## amorphous Si66Ba34 oxide
r2SCAN+rVV10 results
remark: a learned potential made the glass
ε$_∞$: 2.61
static dielectric constant κ: 8.72